At the PET-OMat-S (machine-learned potential) level, Fe1 Ni5 (P4/mmm) ((001) plane strained biaxially by +2%) shows a strain energy per atom of 5.689 meV atom⁻¹ and an average of the two in-plane principal stresses (tension taken as positive) of 3.964 GPa. At the MACE-MPA-0 (machine-learned potential) level, Ca2LaYGa4Si4 (C2/m) shows a bulk elastic modulus of 64 GPa.